Simulation summary

| formula | space group | system | theory | result |
|---|---|---|---|---|
| ordered MoS1.25Se0.75 | #156 | - | rev-vdW-DF2 | theoretical energy separation between the highest filled and lowest empty states 0.087 eV |
| Li3Ag2 (110) surface | #123 | 6.7 Å slab | PBE+D4 | workfunction 3.5 eV |